First-principles data

1. monoclinic Cr6Cu2B4O17 (space group Cm, no. 8): PBE+U magnetic moment 0.00 μB/atom